DFT results

At the PBEsol on HSE06 geometries level, Ca on Ga's site next to S on N's site in wurtzite GaN [P63mc] (charge +1, spin 1/2, about Cs symmetry, nucleus: Ga with 4 N at 1.93 to 1.95 Å, 4.64 Å from the atom with the most spin, mean of 2 alike) shows a ⁶⁹Ga quadrupolar coupling constant C_Q of -3.98 MHz and an atomic spin population (Voronoi partitioning) of 0.003 electrons.